{"formula": "FeAu2In", "sg": "Pmmm", "case": "+3% uniaxial strain along [100], other dimensions held", "xc": "GGA-PBEsol", "mean NN distance [Å]": 2.881, "shortest center-to-vertex distance in the Au coordination polyhedron [Å]": 2.881, "longest Au–neighbour distance in the first coordination sphere [Å]": 2.904}